[HSE06 hybrid DFT] CaCu [R-3m]: density of states within about 0.2 eV of the Fermi energy = 0.424 states/eV per atom
[TASK] Pd4S (tetrapalladium sulfide) [P-421c], +1% [110] uniaxial strain: density of states within about 0.2 eV of the Fermi energy = 0.483 states/eV per atom
[DFT (PBEsol)] Sc2ZnSb [Amm2], fixed Y2ZnSb cell: density of states within about 0.2 eV of the Fermi energy = 0.876 states/eV per atom, average v_F = 2.825 10⁵ m/s, free-carrier plasma energy averaged over all directions = 2.861 eV, directionally averaged resistivity–mean free path product = 18.82 10⁻¹⁶ Ω m²
[MS-B86bl] BaLa2Ru [R3m]: density of states within about 0.2 eV of the Fermi energy = 0.790 states/eV per atom
[SCAN] Al3Y [Pm-3m], fixed Mg3Y cell: density of states within about 0.2 eV of the Fermi energy = 0.537 states/eV per atom
[LAK] TiCu2Al [P4/mmm]: density of states within about 0.2 eV of the Fermi energy = 0.766 states/eV per atom, average v_F = 3.703 10⁵ m/s
[optB86b-vdW] Co2PtNi2 [C2/m]: density of states within about 0.2 eV of the Fermi energy = 1.173 states/eV per atom, spin polarization near the Fermi level = -70.20 %, maximum atom-resolved spin moment = 1.689 μ_B
[TASK] WAu5 [R32] (remark: doubtful: the cells may be in different spin or electronic states, so their differences needn't come from the stated change): density of states within about 0.2 eV of the Fermi energy = 0.722 states/eV per atom
[BEEF-vdW] Pt5Cd [C2/m], fixed Pt5Zn cell: density of states within about 0.2 eV of the Fermi energy = 1.019 states/eV per atom
[r2SCAN+SOC] Ca2LaS3 [P-3m1]: density of states within about 0.2 eV of the Fermi energy = 0.273 states/eV per atom
[OFR2] Be5Zn [F-43m]: density of states within about 0.2 eV of the Fermi energy = 0.114 states/eV per atom
[HSE06 hybrid DFT] WRu3 [Pm-3m]: density of states within about 0.2 eV of the Fermi energy = 0.695 states/eV per atom, average v_F = 6.011 10⁵ m/s
[HSE03] HfMoSi2C4 [P3m1] (remark: doubtful: the average over energy may be far from the value at the Fermi level itself, and can even change the other way): density of states within about 0.2 eV of the Fermi energy = 0.289 states/eV per atom
[DFT-LDA] YPt2Al3 [P6/mmm]: density of states within about 0.2 eV of the Fermi energy = 0.405 states/eV per atom
[HSE12s] Sc2ZrN3 [Immm], -1.5% uniaxial strain along [010]: density of states within about 0.2 eV of the Fermi energy = 0.158 states/eV per atom, E_strain = 3.894 meV atom⁻¹, uniaxial stress (+ tensile, − compressive) = -7.451 GPa
[HSEsol] NbVW2 [Cmmm]: density of states within about 0.2 eV of the Fermi energy = 0.570 states/eV per atom, average v_F = 6.262 10⁵ m/s
[DFT (PBEsol)] Ti2CoSi [F-43m], fixed Ti2CoGa cell: density of states within about 0.2 eV of the Fermi energy = 0.359 states/eV per atom, average v_F = 1.295 10⁵ m/s, spin polarization near the Fermi level = 49.32 %, maximum atom-resolved spin moment = 1.377 μ_B
[r2SCAN meta-GGA] Ga3BN2P2 [P3m1]: density of states within about 0.2 eV of the Fermi energy = 0.046 states/eV per atom
[LAK] CrSn4 [Im-3m], fixed CrAl4 cell: density of states within about 0.2 eV of the Fermi energy = 0.337 states/eV per atom, spin polarization near the Fermi level = 18.57 %, maximum atom-resolved spin moment = 2.124 μ_B
[rev-vdW-DF2] Ti2IrSi3 [P4/mmm]: density of states within about 0.2 eV of the Fermi energy = 0.531 states/eV per atom
[r2SCAN-L] MgRuAl [Pmmm]: density of states within about 0.2 eV of the Fermi energy = 0.405 states/eV per atom, average v_F = 6.186 10⁵ m/s, spin polarization near the Fermi level = -6.80 %, maximum atom-resolved spin moment = 0.291 μ_B
[rev-vdW-DF2] LaAu2Zn3 [P6/mmm], fixed LaRh2Zn3 cell: density of states within about 0.2 eV of the Fermi energy = 0.536 states/eV per atom
[SCAN] WTiC2 [Amm2]: density of states within about 0.2 eV of the Fermi energy = 0.406 states/eV per atom
[SOGGA] La2PtPdP2 [P-6m2], biaxially strained by +1% in the (0001) plane: density of states within about 0.2 eV of the Fermi energy = 0.341 states/eV per atom, E_strain = 3.115 meV atom⁻¹, half-trace of the in-plane stress tensor (compression negative) = 2.541 GPa